Formula  Symmetry  Theory  Result
Cs₂Lu₂Sb₂S  #139  r2SCAN+rVV10  modulus of the lutetium nuclear quadrupole coupling e²Qq/h 1406 MHz; highest-frequency Lu NQR line 271 MHz; Sb-site Vzz -7.47 ×10²¹ V/m²; antimony electric field gradient (EFG) asymmetry parameter 0.00; modulus of the antimony nuclear quadrupole coupling e²Qq/h 98.0 MHz; highest-frequency Sb NQR line 29.4 MHz
YMnCoB2  I-4m2  r²SCAN  Y-site Vzz -7.70 ×10²¹ V/m²; yttrium electric field gradient (EFG) asymmetry parameter 0.00; Mn-site Vzz 3.28 ×10²¹ V/m²; manganese electric field gradient (EFG) asymmetry parameter 0.00; modulus of the manganese nuclear quadrupole coupling e²Qq/h 26.2 MHz; highest-frequency Mn NQR line 7.86 MHz